## fluorinated w-ZnO(10-10), 11.9 F nm⁻², Xe atom (in FXe; bonded to F, and to O of the surface) of reacted XeF2 (split into FXe (on O) and F (on Zn)), adsorbed at a surface density of 0.75 × 10¹⁴ per cm²
HSE06 ΔSCF on r2SCAN+rVV10 geometries results
remark: its lab check passed, but had no case like this; the surface is metastable, as it has a lower form; other products may be lower; less sure, as electrons probably drifted into a level that the hole pulls down
core-level Xe 3d5/2 binding energy (from the vacuum level of the adsorbate-free surface, calibrated to one measured line): 678.57 eV